CdCrF6 [No. 148] by r2SCAN+rVV10 → largest atomic spin magnetic moment 1.723 Bohr magnetons